Computed values

According to HSE06, Sc$_{2}$SeTe$_{2}$ (R3m) ((0001) biaxial strain, ε = +1.2%) has a computed band gap of 1.2 eV. At the HSE06 level, Sc2Al3SiGe (P-1) (+4.5% biaxial strain in the (001) plane) shows a computed band gap of 0.0 eV. According to mBJ, Y2SiCrO8 (I-4) (pressure: 6 GPa) has a median energy of the optical transitions of 5.785 eV. At the LDA level, CoPtNi$_{2}$ (P4/mmm) shows a net magnetic moment of 0.8 μB per atom.